Computed values

Task: estimate the r²SCAN result for ordered Mg0.75Hg0.25Se in No. 166 (remark: doubtful).
Answer: static permittivity 30.2